Calculated properties

* Ti2AlN (10-10) [P63/mmc] on AlSb (110) [F-43m]: r2SCAN+rVV10 closest atomic contact across the interface 2.56 Å, interface dipole Δ -0.479 eV